| Crystal | Case | Functional | Remark | C-H distance in the transition state (breaking bond) [Å] | Magnitude of the transition state's imaginary frequency (rigid slab) [cm-1] | Net Bader charge on the adsorbate in the transition state [e] | Zero-point correction to the forward barrier [eV] |
|---|---|---|---|---|---|---|---|
| *Ir(CH<sub>2</sub>CHCH<sub>2</sub>)<sub>3</sub> → *Ir(CH<sub>2</sub>CHCH<sub>2</sub>)<sub>2</sub>(CH<sub>2</sub>CHCH) + *H on Ir(211) predosed with hydrogen to 5.5 atoms nm⁻² | 1.82 nm² cell | rev-vdW-DF2 | the barrier may be too high, as the path starts above the reactants' lowest state | 1.54 | 806 | -0.21 | -0.11 |
| reaction cod* → cyclo[CCH2CH2CHCHCH2CH2CH]* + H* on Al/Cu-terminated θ-CuAl2(101) | cod: 1,5-cyclooctadiene | rev-vdW-DF2 | - | 1.49 | 893 | -1.01 | -0.17 |
| dissociation of adsorbed HCN into CN* and H* on Al-terminated NiAl(100) | - | rev-vdW-DF2 | - | 1.81 | 563 | -2.14 | -0.16 |
| loss of one H atom from adsorbed CH<sub>3</sub>OH to the Mo(110) surface, leaving CH<sub>2</sub>OH* and H*, at a CO precoverage of 12.5 per nm² | 1.12 nm² cell | rev-vdW-DF2 | - | 1.57 | 756 | -0.27 | -0.16 |
| CH<sub>2</sub>CHCHC(ads) → CHCHCHC(ads) + H(ads) on C54-TiSi<sub>2</sub>(131) (Si/Ti termination, a < b < c) | - | rev-vdW-DF2 | the barrier may be far too high, as the path may not begin at the reactant's lowest pose | 1.60 | 1147 | -2.80 | -0.14 |
| reaction chd* → cyclo[CH2CHCHCHCHCH]* + H* on Rh(111) precovered with 1.9 (EtCp) per nm² | 1.57 nm² cell, chd: 1,3-cyclohexadiene | rev-vdW-DF2 | - | 1.33 | 314 | -0.20 | -0.12 |
| reaction Ni(Me-amd)2* → Ni(CH3NC(CH3)NCH2)(Me-amd)* + H* on Ni/Si-terminated NiSi(111) precovered with 1.3 Me-amd per nm² | 1.54 nm² cell, Me-amd: N,N'-dimethylacetamidinate | rev-vdW-DF2 | - | 1.63 | 883 | -1.66 | -0.16 |
| unimolecular surface reaction Me-amd* → CH<sub>3</sub>NC(CH<sub>3</sub>)NCH<sub>2</sub>* + H* on Co/Si-terminated CoSi<sub>2</sub>(110) | Me-amd: N,N'-dimethylacetamidinate | rev-vdW-DF2 | - | 1.56 | 751 | -1.19 | -0.16 |
| chd* → cyclo[CH<sub>2</sub>CHCHCHCHCH]* + H* on the (0001) facet of Ru precovered with 5.9 Cl per square nanometre | 1.02 nm² cell, chd: 1,3-cyclohexadiene | rev-vdW-DF2 | - | 1.57 | 570 | -0.19 | -0.13 |
| reaction Ru(EtCp)2* → Ru(cyclo[C(CHCH3)CHCHCHCH])(EtCp)* + H* on Al-terminated RuAl(100) precovered with 1.9 (EtCp) per nm² | 1.61 nm² cell | rev-vdW-DF2 | the layer has a lower arrangement that the search missed; the layer rearranges into a higher form than its reference, and a lower one may exist; the search may have missed a lower arrangement of the layer | 1.55 | 1327 | -0.66 | -0.18 |
| dissociation of adsorbed CH<sub>3</sub>N into CH<sub>2</sub>N* and H* on Al-terminated Ni<sub>2</sub>Al<sub>3</sub>(10-11) | - | rev-vdW-DF2 | - | 1.70 | 536 | -1.64 | -0.16 |